formula; case; functional; E_vac − E_CBM [eV]
BiSbSe3; sheet, biaxially strained in plane by -2%; PBE; 4.75
antimony(III) sulfide (Sb2S3); sheet; PBE+D4; 5.05